With HSE06, we obtain for a Pt_i center in alpha-Al2O3 in R-3c, no. 167 (charge +1, spin 1/2, about C1 symmetry, nucleus: O with 3 Al at 1.86 to 1.94 Å and 1 Pt at 2.02 Å, 2.02 Å from the atom with the most spin) an oxygen-17 hyperfine interaction tensor eigenvalue closest to zero of -24.2 MHz, a principal component of A(¹⁷O) with the second-largest magnitude of -24.4 MHz, a ¹⁷O principal hyperfine coupling constant (largest in magnitude) of -73.6 MHz and a core spin-polarisation contribution to A_iso(¹⁷O) of 12.6 MHz.
With HSE06, we obtain for a Pt_Zr center in monoclinic ZrO2 in P21/c, no. 14 (charge +1, spin 1/2, about C1 symmetry, nucleus: O with 1 Pt at 1.93 Å and 2 Zr at 2.34 to 2.38 Å, with the most spin) an oxygen-17 hyperfine interaction tensor eigenvalue closest to zero of 45.5 MHz, a principal component of A(¹⁷O) with the second-largest magnitude of 49.8 MHz, a ¹⁷O principal hyperfine coupling constant (largest in magnitude) of -244 MHz and a core spin-polarisation contribution to A_iso(¹⁷O) of 84.7 MHz.
With HSE06, we obtain for the (V_O + Lu_Hf) complex in baddeleyite-type HfO2 (charge 0, spin 1/2, on the O site with 3 Hf at a mean 2.08 Å, about C1 symmetry, nucleus: O with 3 Hf at 2.10 to 2.26 Å and 1 Lu at 2.27 Å, 4.48 Å from the atom with the most spin) an oxygen-17 hyperfine interaction tensor eigenvalue closest to zero of -6.57 MHz, a principal component of A(¹⁷O) with the second-largest magnitude of -6.77 MHz, a ¹⁷O principal hyperfine coupling constant (largest in magnitude) of -17.8 MHz and a core spin-polarisation contribution to A_iso(¹⁷O) of 2.44 MHz.